DFT results

formula & space group & method & Poisson's ratio ν$_{H}$ in the Hill approximation & longitudinal wave velocity of the polycrystalline aggregate [km/s] & aggregate shear-wave velocity V$_{S}$ [km/s] & Debye characteristic temperature from elastic data [K] \\
\hline
BaSrGa4 & F-43m & HSE06 & 0.194 & 3.841 & 2.367 & 268.9 \\
La2Ni2O3N & Fmmm & PBEsol & 0.288 & 6.146 & 3.356 & 477.8 \\